Compound; Space group; System; Theory; Result
Ta2VCN2; Amm2; (010) surface, 17.8 Å film; LDA; "average nearest-neighbour interatomic distance 1.964 Å; separation of the film's two opposite outermost atomic planes 16.56 Å; minimum nearest-neighbour distance 1.829 Å"
chalcopyrite silver gallium diselenide; I-42d, No. 122; (1 1 0)-oriented surface, slab thickness = 8.6 Å; PBE; "average nearest-neighbour interatomic distance 2.461 Å; separation of the film's two opposite outermost atomic planes 7.506 Å; minimum nearest-neighbour distance 2.343 Å"
ZrSi2; Cmcm; (001) surface, 7.4 Å film; PBE; "average nearest-neighbour interatomic distance 2.527 Å; separation of the film's two opposite outermost atomic planes 5.748 Å; minimum nearest-neighbour distance 2.393 Å"
Ta2BP; R-3m; (11-20) surface, 5.0 Å film; PBEsol; "average nearest-neighbour interatomic distance 2.282 Å; separation of the film's two opposite outermost atomic planes 3.885 Å; minimum nearest-neighbour distance 2.142 Å"
Al6P4SbAs; Cm; (010) surface, 17.9 Å film; PBEsol; "average nearest-neighbour interatomic distance 2.386 Å; separation of the film's two opposite outermost atomic planes 16.35 Å; minimum nearest-neighbour distance 2.329 Å"
FePt; -; (110) film, about 8 Å thick, with Ni for the outermost Fe; PBEsol; "average nearest-neighbour interatomic distance 2.534 Å; thickness between the outermost atoms 5.585 Å; substituent–host nearest-neighbor distance in the film 2.514 Å"
rock-salt YSb; Fm-3m; (001) surface, 15.3 Å film; PBEsol; "average nearest-neighbour interatomic distance 3.021 Å; separation of the film's two opposite outermost atomic planes 12.47 Å; minimum nearest-neighbour distance 2.967 Å"
Li2MgCd; Fm-3m; (110) surface, 4.7 Å film; PBE; "average nearest-neighbour interatomic distance 2.953 Å; separation of the film's two opposite outermost atomic planes 3.341 Å; minimum nearest-neighbour distance 2.932 Å"
B1 lanthanum antimonide; -; (0 0 1)-oriented surface, slab thickness = 12.9 Å; PBEsol; "average nearest-neighbour interatomic distance 3.187 Å; separation of the film's two opposite outermost atomic planes 9.749 Å; minimum nearest-neighbour distance 3.149 Å"
ordered CoAs0.5Sb0.5; Cm, No. 8; (0 1 0)-oriented surface, slab thickness = 11.0 Å; PBEsol; "average nearest-neighbour interatomic distance 2.337 Å; separation of the film's two opposite outermost atomic planes 9.509 Å; minimum nearest-neighbour distance 2.207 Å"
ReSTe; P6_3mc, No. 186; ultrathin sheet, 4 monolayers; PBE+D3(BJ); "average nearest-neighbour interatomic distance 2.502 Å; thickness between the outermost atoms 23.31 Å; mean interlayer d-spacing 6.591 Å"
IrPtSi2; -; slab cut parallel to the (100) plane, thickness t ≈ 7 Å (ordered-cell indices), Ru substitution at the outermost Ir sites; LDA; "average nearest-neighbour interatomic distance 2.331 Å; thickness between the outermost atoms 5.157 Å; substituent–host nearest-neighbor distance in the film 2.281 Å"
fluorite-type CoSi2; Fm-3m; (111) surface, 9.2 Å film; PBEsol; "average nearest-neighbour interatomic distance 2.287 Å; separation of the film's two opposite outermost atomic planes 7.515 Å; minimum nearest-neighbour distance 2.267 Å"
VO2; -; (100) film, about 9 Å thick, with Se for the outermost O; PBE; "average nearest-neighbour interatomic distance 1.948 Å; thickness between the outermost atoms 10.39 Å; substituent–host nearest-neighbor distance in the film 2.443 Å"
ZnSiN2 (zinc silicon nitride); R3m, No. 160; (11-20)-oriented surface, slab thickness = 9.2 Å; PBEsol; "average nearest-neighbour interatomic distance 1.763 Å; separation of the film's two opposite outermost atomic planes 8.438 Å; minimum nearest-neighbour distance 1.644 Å"
Sr2PdO3; Immm, No. 71; (0 1 0)-oriented surface, slab thickness = 7.9 Å; r2SCAN; "average nearest-neighbour interatomic distance 2.169 Å; separation of the film's two opposite outermost atomic planes 6.326 Å; minimum nearest-neighbour distance 1.973 Å"
WMo2; P-3m1, No. 164; (0001)-oriented surface, slab thickness = 5.4 Å; r2SCAN; "average nearest-neighbour interatomic distance 2.532 Å; separation of the film's two opposite outermost atomic planes 4.014 Å; minimum nearest-neighbour distance 2.521 Å"
orthorhombic bismuth triselenide; Pnma, No. 62; (0 0 1)-oriented surface, slab thickness = 5.7 Å; PBE; "average nearest-neighbour interatomic distance 2.694 Å; separation of the film's two opposite outermost atomic planes 4.118 Å; minimum nearest-neighbour distance 2.669 Å"
TiTaRu2; Pmma; (100) surface, 4.4 Å film; PBE; "average nearest-neighbour interatomic distance 2.549 Å; separation of the film's two opposite outermost atomic planes 2.163 Å; minimum nearest-neighbour distance 2.536 Å"
In2S3; R-3c; (0001) surface, 11.7 Å film; PBEsol; "average nearest-neighbour interatomic distance 2.556 Å; separation of the film's two opposite outermost atomic planes 9.023 Å; minimum nearest-neighbour distance 2.488 Å"
ordered Ga0.6Al0.4Sb; R3m, No. 160; (11-20)-oriented surface, slab thickness = 8.8 Å; PBE; "average nearest-neighbour interatomic distance 2.683 Å; separation of the film's two opposite outermost atomic planes 7.233 Å; minimum nearest-neighbour distance 2.669 Å"
Y2O3 (yttrium(III) oxide); Pbcn, No. 60; (0 1 0)-oriented surface, slab thickness = 5.8 Å; PBE; "average nearest-neighbour interatomic distance 2.178 Å; separation of the film's two opposite outermost atomic planes 4.780 Å; minimum nearest-neighbour distance 2.067 Å"
MgZnSe2; R3m; (11-20) surface, 8.2 Å film; PBEsol; "average nearest-neighbour interatomic distance 2.432 Å; separation of the film's two opposite outermost atomic planes 6.712 Å; minimum nearest-neighbour distance 2.371 Å"
rutile-type silicon dioxide; -; (1 1 0)-oriented surface, slab thickness = 14.7 Å; LDA; "average nearest-neighbour interatomic distance 1.734 Å; separation of the film's two opposite outermost atomic planes 14.16 Å; minimum nearest-neighbour distance 1.666 Å"
Ni2Au3Al3; P4mm; (110) surface, 11.5 Å film; PBEsol; "average nearest-neighbour interatomic distance 2.537 Å; separation of the film's two opposite outermost atomic planes 9.515 Å; minimum nearest-neighbour distance 2.354 Å"
TiGa3; -; (100) film, about 8 Å thick, with Ge for the outermost Ga; PBEsol; "average nearest-neighbour interatomic distance 2.648 Å; thickness between the outermost atoms 6.071 Å; substituent–host nearest-neighbor distance in the film 2.638 Å"
C40 tantalum disilicide; -; (0001)-oriented surface, slab thickness = 6.6 Å; PBE; "average nearest-neighbour interatomic distance 2.610 Å; separation of the film's two opposite outermost atomic planes 4.555 Å; minimum nearest-neighbour distance 2.560 Å"
GaBSb2; R3m, No. 160; (11-20)-oriented surface, slab thickness = 4.0 Å; PBEsol; "average nearest-neighbour interatomic distance 2.305 Å; separation of the film's two opposite outermost atomic planes 2.952 Å; minimum nearest-neighbour distance 2.188 Å"
TiMoC; P3m1, No. 156; (11-20)-oriented surface, slab thickness = 7.5 Å; PBEsol; "average nearest-neighbour interatomic distance 2.042 Å; separation of the film's two opposite outermost atomic planes 5.919 Å; minimum nearest-neighbour distance 1.982 Å"
PbGeCTe; R3m, No. 160; ultrathin sheet, number of layers: 1; rev-vdW-DF2; "average nearest-neighbour interatomic distance 2.279 Å; thickness between the outermost atoms 5.685 Å; a-axis length 3.311 Å"
α-tungsten diphosphide; -; (1 0 0)-oriented surface, slab thickness = 7.4 Å; PBE; "average nearest-neighbour interatomic distance 2.435 Å; separation of the film's two opposite outermost atomic planes 5.811 Å; minimum nearest-neighbour distance 2.288 Å"
InGaO3; R-3, No. 148; (0001)-oriented surface, slab thickness = 9.3 Å; LDA; "average nearest-neighbour interatomic distance 1.968 Å; separation of the film's two opposite outermost atomic planes 7.188 Å; minimum nearest-neighbour distance 1.892 Å"